crystal  system  theory  remark  result
gas-phase oxidative addition Ir(EtCp) + H2 → IrH2(EtCp)  -  collision theory for hard spheres 5 Å across  not checked against measurements; no saddle was found, and the real rate may be far lower; needs a change of spin, so may be far slower; may be far slower at low pressure  singlet-channel upper bound on log₁₀[k∞(100 °C)/(cm³ molecule⁻¹ s⁻¹)] -8.8; singlet-channel upper bound on log₁₀[k∞(200 °C)/(cm³ molecule⁻¹ s⁻¹)] -8.8; singlet-channel upper bound on log₁₀[k∞(300 °C)/(cm³ molecule⁻¹ s⁻¹)] -8.7; singlet-channel upper bound on log₁₀[k∞(400 °C)/(cm³ molecule⁻¹ s⁻¹)] -8.7
the gas-phase ligand exchange AlH(CH3)2 + AlH3 → AlH2(CH3) + AlH2(CH3)  -  collision theory for hard spheres 5 Å across  not checked against measurements; no saddle was found, and the real rate may be far lower; the pair may be trapped as a complex  log10 rate constant (upper bound, cm3 molecule-1 s-1, 100 °C, high-P limit) -9.4; log10 rate constant (upper bound, cm3 molecule-1 s-1, 200 °C, high-P limit) -9.4; log10 rate constant (upper bound, cm3 molecule-1 s-1, 300 °C, high-P limit) -9.3; log10 rate constant (upper bound, cm3 molecule-1 s-1, 400 °C, high-P limit) -9.3
the gas-phase abstraction Ru(dmbd)(CO)3 + Cl → Ru(CH3C(CH2)C(CH2)CH2)(CO)3 + HCl  dmbd: 2,3-dimethylbutadiene  collision theory for hard spheres 5 Å across  not checked against measurements; no saddle was found, and the real rate may be far lower; a second search found a slower path, over a saddle  log10 rate constant (upper bound, cm3 molecule-1 s-1, 100 °C, high-P limit) -9.4; log10 rate constant (upper bound, cm3 molecule-1 s-1, 200 °C, high-P limit) -9.4; log10 rate constant (upper bound, cm3 molecule-1 s-1, 300 °C, high-P limit) -9.3; log10 rate constant (upper bound, cm3 molecule-1 s-1, 400 °C, high-P limit) -9.3
protolytic elimination of HCl from ScCl3 + H2O2 to form Sc(OOH)Cl2 in the gas phase  -  collision-limit rate theory on r2SCAN-D4//ωB97X-D3(BJ)  the same calculation in ωB97M-V missed its lab check on rates; no saddle was found, and the real rate may be far lower  log10 rate constant (upper bound, cm3 molecule-1 s-1, 100 °C, high-P limit) -9.4; log10 rate constant (upper bound, cm3 molecule-1 s-1, 200 °C, high-P limit) -9.3; log10 rate constant (upper bound, cm3 molecule-1 s-1, 300 °C, high-P limit) -9.3; log10 rate constant (upper bound, cm3 molecule-1 s-1, 400 °C, high-P limit) -9.3
gas-phase protolysis Ni(tmeda)Cl2 + CH3OH → Ni(tmeda)(CH3O)Cl + HCl  tmeda: tetramethylethylenediamine  collision-limit rate theory on r2SCAN-D4//ωB97X-D3(BJ)  the same calculation in ωB97M-V missed its lab check on rates; no saddle was found, and the real rate may be far lower  log10 rate constant (upper bound, cm3 molecule-1 s-1, 100 °C, high-P limit) -23.5; log10 rate constant (upper bound, cm3 molecule-1 s-1, 200 °C, high-P limit) -20.6; log10 rate constant (upper bound, cm3 molecule-1 s-1, 300 °C, high-P limit) -18.8; log10 rate constant (upper bound, cm3 molecule-1 s-1, 400 °C, high-P limit) -17.5
metathesis reaction CoCl2 + Al(CH3)3 → Co(CH3)Cl + Al(CH3)2Cl in the gas phase  -  collision-limit rate theory on ωB97M-V//ωB97X-D3(BJ)  not checked against measurements; no saddle was found, and the real rate may be far lower; the pair may be trapped as a complex  log10 rate constant (upper bound, cm3 molecule-1 s-1, 100 °C, high-P limit) -9.5; log10 rate constant (upper bound, cm3 molecule-1 s-1, 200 °C, high-P limit) -9.5; log10 rate constant (upper bound, cm3 molecule-1 s-1, 300 °C, high-P limit) -9.4; log10 rate constant (upper bound, cm3 molecule-1 s-1, 400 °C, high-P limit) -9.4
the gas-phase oxidative addition TaHCp2 + H2 → TaH3Cp2  -  collision theory for hard spheres 5 Å across  not checked against measurements; no saddle was found, and the real rate may be far lower; the pair may lose H2 instead; needs a change of spin, so may be far slower; may be far slower at low pressure  singlet-channel upper bound on log₁₀[k∞(100 °C)/(cm³ molecule⁻¹ s⁻¹)] -8.8; singlet-channel upper bound on log₁₀[k∞(200 °C)/(cm³ molecule⁻¹ s⁻¹)] -8.8; singlet-channel upper bound on log₁₀[k∞(300 °C)/(cm³ molecule⁻¹ s⁻¹)] -8.7; singlet-channel upper bound on log₁₀[k∞(400 °C)/(cm³ molecule⁻¹ s⁻¹)] -8.7
the gas-phase ligand exchange Ti(N(CH3)2)2Cl2 + AlH3 → TiH(N(CH3)2)Cl2 + AlH2(N(CH3)2)  -  collision-limit rate theory on r2SCAN-D4//ωB97X-D3(BJ)  not checked against measurements; no saddle was found, and the real rate may be far lower; the pair may be trapped as a complex  log10 rate constant (upper bound, cm3 molecule-1 s-1, 100 °C, high-P limit) -13.1; log10 rate constant (upper bound, cm3 molecule-1 s-1, 200 °C, high-P limit) -11.9; log10 rate constant (upper bound, cm3 molecule-1 s-1, 300 °C, high-P limit) -11.2; log10 rate constant (upper bound, cm3 molecule-1 s-1, 400 °C, high-P limit) -10.6
metathesis reaction HfI4 + AlH(CH3)2 → HfHI3 + Al(CH3)2I in the gas phase  -  collision-limit rate theory on ωB97M-V//ωB97X-D3(BJ)  not checked against measurements; no saddle was found, and the real rate may be far lower  log10 rate constant (upper bound, cm3 molecule-1 s-1, 100 °C, high-P limit) -11.9; log10 rate constant (upper bound, cm3 molecule-1 s-1, 200 °C, high-P limit) -11.0; log10 rate constant (upper bound, cm3 molecule-1 s-1, 300 °C, high-P limit) -10.5; log10 rate constant (upper bound, cm3 molecule-1 s-1, 400 °C, high-P limit) -10.1
H + TiCl3 → HCl + TiCl2 (abstraction, gas phase)  -  collision-limit rate theory on PBE0-D3(BJ)//ωB97X-D3(BJ)  not checked against measurements; no saddle was found, and the real rate may be far lower; one step's saddle wasn't found in DFT  log10 rate constant (upper bound, cm3 molecule-1 s-1, 100 °C, high-P limit) -9.0; log10 rate constant (upper bound, cm3 molecule-1 s-1, 200 °C, high-P limit) -8.9; log10 rate constant (upper bound, cm3 molecule-1 s-1, 300 °C, high-P limit) -8.8; log10 rate constant (upper bound, cm3 molecule-1 s-1, 400 °C, high-P limit) -8.7
the gas-phase ligand exchange AlF3 + AlI3 → AlF2I + AlFI2  -  collision-limit rate theory on r2SCAN-D4//ωB97X-D3(BJ)  not checked against measurements; no saddle was found, and the real rate may be far lower; the pair may be trapped as a complex  log10 rate constant (upper bound, cm3 molecule-1 s-1, 100 °C, high-P limit) -9.6; log10 rate constant (upper bound, cm3 molecule-1 s-1, 200 °C, high-P limit) -9.6; log10 rate constant (upper bound, cm3 molecule-1 s-1, 300 °C, high-P limit) -9.5; log10 rate constant (upper bound, cm3 molecule-1 s-1, 400 °C, high-P limit) -9.5
the gas-phase protolysis RhCl(CO)2 + (CH3)3CNH2 → Rh((CH3)3CNH)(CO)2 + HCl  -  collision-limit rate theory on PBE0-D3(BJ)//ωB97X-D3(BJ)  the same calculation in ωB97M-V missed its lab check on rates; no saddle was found, and the real rate may be far lower; the pair may be trapped as a complex  log10 rate constant (upper bound, cm3 molecule-1 s-1, 100 °C, high-P limit) -20.4; log10 rate constant (upper bound, cm3 molecule-1 s-1, 200 °C, high-P limit) -18.5; log10 rate constant (upper bound, cm3 molecule-1 s-1, 300 °C, high-P limit) -17.2; log10 rate constant (upper bound, cm3 molecule-1 s-1, 400 °C, high-P limit) -16.3
the gas-phase ligand exchange NbCl5 + BH3 → NbHCl4 + BH2Cl  -  collision-limit rate theory on r2SCAN-D4//ωB97X-D3(BJ)  not checked against measurements; no saddle was found, and the real rate may be far lower  log10 rate constant (upper bound, cm3 molecule-1 s-1, 100 °C, high-P limit) -9.6; log10 rate constant (upper bound, cm3 molecule-1 s-1, 200 °C, high-P limit) -9.4; log10 rate constant (upper bound, cm3 molecule-1 s-1, 300 °C, high-P limit) -9.3; log10 rate constant (upper bound, cm3 molecule-1 s-1, 400 °C, high-P limit) -9.2
metathesis reaction MoBr4 + AlH(CH3)2 → MoHBr3 + Al(CH3)2Br in the gas phase  -  collision theory for hard spheres 5 Å across  not checked against measurements; no saddle was found, and the real rate may be far lower  log10 rate constant (upper bound, cm3 molecule-1 s-1, 100 °C, high-P limit) -9.5; log10 rate constant (upper bound, cm3 molecule-1 s-1, 200 °C, high-P limit) -9.5; log10 rate constant (upper bound, cm3 molecule-1 s-1, 300 °C, high-P limit) -9.4; log10 rate constant (upper bound, cm3 molecule-1 s-1, 400 °C, high-P limit) -9.4
metathesis reaction Co(CH2CHCH2)(CO)3 + Al(CH3)2Cl → CoCl(CO)3 + Al(CH2CHCH2)(CH3)2 in the gas phase  -  collision-limit rate theory on CCSD(T)//ωB97X-D3(BJ)  not checked against measurements; no saddle was found, and the real rate may be far lower; a large T1 diagnostic; needs a change of spin, so may be far slower  common logarithm of an upper bound on the second-order rate constant in cm³/molecule/s (100 °C, triplet reaction path, infinite-pressure limit) -30.2; common logarithm of an upper bound on the second-order rate constant in cm³/molecule/s (200 °C, triplet reaction path, infinite-pressure limit) -25.3; common logarithm of an upper bound on the second-order rate constant in cm³/molecule/s (300 °C, triplet reaction path, infinite-pressure limit) -22.1; common logarithm of an upper bound on the second-order rate constant in cm³/molecule/s (400 °C, triplet reaction path, infinite-pressure limit) -19.8
the gas-phase ligand exchange Nb(CH3)3Cl2 + BH3 → NbH(CH3)3Cl + BH2Cl  -  collision-limit rate theory on CCSD(T)//ωB97X-D3(BJ)  not checked against measurements; no saddle was found, and the real rate may be far lower; the pair may be trapped as a complex  log10 rate constant (upper bound, cm3 molecule-1 s-1, 100 °C, high-P limit) -18.0; log10 rate constant (upper bound, cm3 molecule-1 s-1, 200 °C, high-P limit) -15.8; log10 rate constant (upper bound, cm3 molecule-1 s-1, 300 °C, high-P limit) -14.3; log10 rate constant (upper bound, cm3 molecule-1 s-1, 400 °C, high-P limit) -13.2
metathesis reaction MoO2I2 + AlCl3 → MoO2ClI + AlCl2I in the gas phase  -  collision-limit rate theory on PBE0-D3(BJ)//ωB97X-D3(BJ)  not checked against measurements; no saddle was found, and the real rate may be far lower  log10 rate constant (upper bound, cm3 molecule-1 s-1, 100 °C, high-P limit) -10.5; log10 rate constant (upper bound, cm3 molecule-1 s-1, 200 °C, high-P limit) -10.2; log10 rate constant (upper bound, cm3 molecule-1 s-1, 300 °C, high-P limit) -10.0; log10 rate constant (upper bound, cm3 molecule-1 s-1, 400 °C, high-P limit) -9.9
gas-phase oxidative-addition pathway from IrH(CO)3 + SiH2Cl2 to IrH2(SiHCl2)(CO)3  -  collision theory for hard spheres 5 Å across  not checked against measurements; no saddle was found, and the real rate may be far lower; may be far slower at low pressure  log10 rate constant (upper bound, cm3 molecule-1 s-1, 100 °C, high-P limit) -9.6; log10 rate constant (upper bound, cm3 molecule-1 s-1, 200 °C, high-P limit) -9.5; log10 rate constant (upper bound, cm3 molecule-1 s-1, 300 °C, high-P limit) -9.5; log10 rate constant (upper bound, cm3 molecule-1 s-1, 400 °C, high-P limit) -9.5
Cl + Zn(C2H5)2 → HCl + Zn(C2H4)(C2H5) (abstraction, gas phase)  -  collision theory for hard spheres 5 Å across  not checked against measurements; no saddle was found, and the real rate may be far lower; the pair may be trapped as a complex  log10 rate constant (upper bound, cm3 molecule-1 s-1, 100 °C, high-P limit) -9.4; log10 rate constant (upper bound, cm3 molecule-1 s-1, 200 °C, high-P limit) -9.3; log10 rate constant (upper bound, cm3 molecule-1 s-1, 300 °C, high-P limit) -9.3; log10 rate constant (upper bound, cm3 molecule-1 s-1, 400 °C, high-P limit) -9.2
metathesis reaction NbF5 + AlI3 → NbF4I + AlFI2 in the gas phase  -  collision-limit rate theory on r2SCAN-D4//ωB97X-D3(BJ)  not checked against measurements; no saddle was found, and the real rate may be far lower  log10 rate constant (upper bound, cm3 molecule-1 s-1, 100 °C, high-P limit) -9.9; log10 rate constant (upper bound, cm3 molecule-1 s-1, 200 °C, high-P limit) -9.8; log10 rate constant (upper bound, cm3 molecule-1 s-1, 300 °C, high-P limit) -9.7; log10 rate constant (upper bound, cm3 molecule-1 s-1, 400 °C, high-P limit) -9.7
the gas-phase insertion WCl5 + SiCl2 → W(SiCl3)Cl4  -  collision theory for hard spheres 5 Å across  not checked against measurements; no saddle was found, and the real rate may be far lower; may be far slower at low pressure  log10 rate constant (upper bound, cm3 molecule-1 s-1, 100 °C, high-P limit) -9.6; log10 rate constant (upper bound, cm3 molecule-1 s-1, 200 °C, high-P limit) -9.5; log10 rate constant (upper bound, cm3 molecule-1 s-1, 300 °C, high-P limit) -9.5; log10 rate constant (upper bound, cm3 molecule-1 s-1, 400 °C, high-P limit) -9.5
the gas-phase ligand exchange AlF3 + BCl3 → AlClF2 + BCl2F  -  collision theory for hard spheres 5 Å across  not checked against measurements; no saddle was found, and the real rate may be far lower  log10 rate constant (upper bound, cm3 molecule-1 s-1, 100 °C, high-P limit) -9.5; log10 rate constant (upper bound, cm3 molecule-1 s-1, 200 °C, high-P limit) -9.4; log10 rate constant (upper bound, cm3 molecule-1 s-1, 300 °C, high-P limit) -9.4; log10 rate constant (upper bound, cm3 molecule-1 s-1, 400 °C, high-P limit) -9.4
the gas-phase ligand exchange HfF4 + AlH(CH3)2 → HfHF3 + Al(CH3)2F  -  collision-limit rate theory on PW6B95-D3(BJ)//ωB97X-D3(BJ)  not checked against measurements; no saddle was found, and the real rate may be far lower; one step's saddle wasn't found in DFT; the pair may be trapped as a complex  log10 rate constant (upper bound, cm3 molecule-1 s-1, 100 °C, high-P limit) -11.3; log10 rate constant (upper bound, cm3 molecule-1 s-1, 200 °C, high-P limit) -10.8; log10 rate constant (upper bound, cm3 molecule-1 s-1, 300 °C, high-P limit) -10.4; log10 rate constant (upper bound, cm3 molecule-1 s-1, 400 °C, high-P limit) -10.2
metathesis reaction HfF4 + AlCl3 → HfClF3 + AlCl2F in the gas phase  -  collision-limit rate theory on ωB97M-V//ωB97X-D3(BJ)  not checked against measurements; no saddle was found, and the real rate may be far lower; the pair may be trapped as a complex  log10 rate constant (upper bound, cm3 molecule-1 s-1, 100 °C, high-P limit) -9.6; log10 rate constant (upper bound, cm3 molecule-1 s-1, 200 °C, high-P limit) -9.6; log10 rate constant (upper bound, cm3 molecule-1 s-1, 300 °C, high-P limit) -9.6; log10 rate constant (upper bound, cm3 molecule-1 s-1, 400 °C, high-P limit) -9.5
gas-phase ligand exchange InCp + AlH3 → InH + AlH2Cp  -  collision-limit rate theory on PBE0-D3(BJ)//ωB97X-D3(BJ)  not checked against measurements; no saddle was found, and the real rate may be far lower; one step's saddle wasn't found in DFT  log10 rate constant (upper bound, cm3 molecule-1 s-1, 100 °C, high-P limit) -19.2; log10 rate constant (upper bound, cm3 molecule-1 s-1, 200 °C, high-P limit) -17.0; log10 rate constant (upper bound, cm3 molecule-1 s-1, 300 °C, high-P limit) -15.5; log10 rate constant (upper bound, cm3 molecule-1 s-1, 400 °C, high-P limit) -14.5
protolytic elimination of HBr from ScBr3 + HI to form ScBr2I in the gas phase  -  collision-limit rate theory on r2SCAN-D4//ωB97X-D3(BJ)  the same calculation in ωB97M-V missed its lab check on rates; no saddle was found, and the real rate may be far lower  log10 rate constant (upper bound, cm3 molecule-1 s-1, 100 °C, high-P limit) -10.8; log10 rate constant (upper bound, cm3 molecule-1 s-1, 200 °C, high-P limit) -10.5; log10 rate constant (upper bound, cm3 molecule-1 s-1, 300 °C, high-P limit) -10.2; log10 rate constant (upper bound, cm3 molecule-1 s-1, 400 °C, high-P limit) -10.1
protolytic elimination of HCl from ZnCl2 + N2H4 to form Zn(NH2NH)Cl in the gas phase  -  collision-limit rate theory on CCSD(T)//ωB97X-D3(BJ)  the same calculation in ωB97M-V missed its lab check on rates; no saddle was found, and the real rate may be far lower  log10 rate constant (upper bound, cm3 molecule-1 s-1, 100 °C, high-P limit) -23.5; log10 rate constant (upper bound, cm3 molecule-1 s-1, 200 °C, high-P limit) -20.3; log10 rate constant (upper bound, cm3 molecule-1 s-1, 300 °C, high-P limit) -18.2; log10 rate constant (upper bound, cm3 molecule-1 s-1, 400 °C, high-P limit) -16.7
gas-phase oxidative addition Rh(C2H4)(acac) + SiH4 → RhH(C2H4)(SiH3)(acac)  acac: acetylacetonate  collision theory for hard spheres 5 Å across  not checked against measurements; no saddle was found, and the real rate may be far lower; one step's saddle wasn't found in DFT; may be far slower at low pressure  log10 rate constant (upper bound, cm3 molecule-1 s-1, 100 °C, high-P limit) -9.4; log10 rate constant (upper bound, cm3 molecule-1 s-1, 200 °C, high-P limit) -9.3; log10 rate constant (upper bound, cm3 molecule-1 s-1, 300 °C, high-P limit) -9.3; log10 rate constant (upper bound, cm3 molecule-1 s-1, 400 °C, high-P limit) -9.3
the gas-phase ligand exchange HfCl4 + AlH(CH3)2 → HfHCl3 + Al(CH3)2Cl  -  collision-limit rate theory on PW6B95-D3(BJ)//ωB97X-D3(BJ)  not checked against measurements; no saddle was found, and the real rate may be far lower  log10 rate constant (upper bound, cm3 molecule-1 s-1, 100 °C, high-P limit) -12.7; log10 rate constant (upper bound, cm3 molecule-1 s-1, 200 °C, high-P limit) -11.8; log10 rate constant (upper bound, cm3 molecule-1 s-1, 300 °C, high-P limit) -11.2; log10 rate constant (upper bound, cm3 molecule-1 s-1, 400 °C, high-P limit) -10.8
the gas-phase reaction HfCl4 + SiH(OSiH3)3 → Hf(Si(OSiH3)3)Cl3 + HCl  second reactant: a molecular model of a hydride; surface modeled: silica  collision-limit rate theory on PW6B95-D3(BJ)//ωB97X-D3(BJ)  not checked against measurements; no saddle was found, and the real rate may be far lower; the new group bends back onto the metal, which a surface may not allow; one step's saddle wasn't found in DFT  log10 rate constant (upper bound, cm3 molecule-1 s-1, 100 °C, high-P limit) -39.9; log10 rate constant (upper bound, cm3 molecule-1 s-1, 200 °C, high-P limit) -33.6; log10 rate constant (upper bound, cm3 molecule-1 s-1, 300 °C, high-P limit) -29.6; log10 rate constant (upper bound, cm3 molecule-1 s-1, 400 °C, high-P limit) -26.7
protolytic elimination of HCl from Al(CH3)2Cl + CH3OH to form Al(CH3O)(CH3)2 in the gas phase  -  collision-limit rate theory on PBE0-D3(BJ)//ωB97X-D3(BJ)  the same calculation in ωB97M-V missed its lab check on rates; no saddle was found, and the real rate may be far lower  log10 rate constant (upper bound, cm3 molecule-1 s-1, 100 °C, high-P limit) -14.9; log10 rate constant (upper bound, cm3 molecule-1 s-1, 200 °C, high-P limit) -13.9; log10 rate constant (upper bound, cm3 molecule-1 s-1, 300 °C, high-P limit) -13.2; log10 rate constant (upper bound, cm3 molecule-1 s-1, 400 °C, high-P limit) -12.7
insertion channel of the gas-phase SiH2 + MoO2Cl2 reaction leading to MoO2(SiH2Cl)Cl  -  collision theory for hard spheres 5 Å across  not checked against measurements; no saddle was found, and the real rate may be far lower; one step's saddle wasn't found in DFT; may be far slower at low pressure  log10 rate constant (upper bound, cm3 molecule-1 s-1, 100 °C, high-P limit) -9.4; log10 rate constant (upper bound, cm3 molecule-1 s-1, 200 °C, high-P limit) -9.3; log10 rate constant (upper bound, cm3 molecule-1 s-1, 300 °C, high-P limit) -9.3; log10 rate constant (upper bound, cm3 molecule-1 s-1, 400 °C, high-P limit) -9.2